1. NbTiGe₂ (Pmmm, orthorhombic): rSCAN (remark: doubtful: it includes the strain energy of another functional's geometry) energy of formation -0.38 eV/atom
2. Li₂Mg₂BiAs (Pmm2, orthorhombic), 3 + 3 superlattice: r²SCAN+rVV10 (remark: doubtful: it includes the strain energy of another functional's geometry) energy of formation -0.60 eV/atom